Task: estimate the LDA result for ordered Hg₀.₅Zn₀.₅S [Pmn2₁, No. 31].
Answer: lowest zone-center optical phonon frequency (negative if imaginary) 24.46 cm^-1

Q: What does PET-MAD-S 1.6 (machine-learned potential) give for Ag₂HgSnS₃Se [Cm, No. 8] (uniaxial strain ε = +1% along [010])?
A: The lowest zone-center optical phonon frequency (negative if imaginary) is 20.57 cm^-1.

Task: estimate the PET-MAD-S 1.6 (machine-learned potential) result for CsAgPo [P4/nmm, No. 129] (+3% (001) biaxial strain, out-of-plane dimension fixed).
Answer: lowest zone-center optical phonon frequency (negative if imaginary) 14.69 cm^-1

Task: estimate the GFN1-xTB (tight binding) result for ordered Ge₀.₁₂₅Si₀.₈₇₅C [P4̄m2, No. 115].
Answer: lowest zone-center optical phonon frequency (negative if imaginary) 118.5 cm^-1

Q: What does PET-OMAD-S (machine-learned potential) give for RbScO₂ [P6₃/mmc, No. 194] (at p = 3 GPa)?
A: The lowest zone-center optical phonon frequency (negative if imaginary) is 72.74 cm^-1.

Q: What does rVV10 give for ZrPt₂SSe₅ [P3m1, No. 156]?
A: The lowest zone-center optical phonon frequency (negative if imaginary) is 25.68 cm^-1.

Task: estimate the SevenNet-l3i5 (machine-learned potential) result for Nb₄SiC₂Sb [P6̄m2, No. 187].
Answer: lowest zone-center optical phonon frequency (negative if imaginary) 72.12 cm^-1

Task: estimate the PBEsol result for Ca₃Ag₂Ga [Cmmm, No. 65].
Answer: lowest zone-center optical phonon frequency (negative if imaginary) 29.04 cm^-1

Task: estimate the HSE06 result for CaMnSn [P4/nmm, No. 129] (remark: not the ground state).
Answer: lowest zone-center optical phonon frequency (negative if imaginary) 84.39 cm^-1

Q: What does PBEsol give for VRuIrGa [F4̄3m, No. 216] (at p = 4.5 GPa)?
A: The lowest zone-center optical phonon frequency (negative if imaginary) is 185.1 cm^-1.

Task: estimate the HSEsol result for MnCo₂In [Fm3̄m, No. 225] (remark: doubtful).
Answer: lowest zone-center optical phonon frequency (negative if imaginary) 178.0 cm^-1

Q: What does r²SCAN give for InScAl₆N₈ [P3m1, No. 156]?
A: The lowest zone-center optical phonon frequency (negative if imaginary) is 57.07 cm^-1, the κ_l,avg (300 K) is 69.25 W/(m·K), the lattice thermal conductivity perpendicular to the c axis at 300 K is 96.07 W/(m·K) and the isotropic average of the lattice thermal conductivity tensor at 300 K in the absence of isotopic disorder is 69.39 W/(m·K).

Q: What does PBEsol give for gallium(III) arsenate (GaAsO₄) [C222₁, No. 20]?
A: The lowest zone-center optical phonon frequency (negative if imaginary) is 64.10 cm^-1.

Q: What does PBEsol give for In₃GaP₃As [Amm2, No. 38] (+3% equibiaxial strain in (001))?
A: The lowest zone-center optical phonon frequency (negative if imaginary) is 50.59 cm^-1.

Q: What does PBEsol give for ordered W₀.₈Mo₀.₂C [Amm2, No. 38]?
A: The lowest zone-center optical phonon frequency (negative if imaginary) is 168.1 cm^-1, the electron-phonon coupling constant λ is 0.155 and the electron mean free path at 300 K is 24.05 nm.

Task: estimate the HSE06 result for Nb2Co [I4/mcm] (-3% biaxial strain in the (110) plane).
Answer: lowest zone-center optical phonon frequency (negative if imaginary) 103.1 cm^-1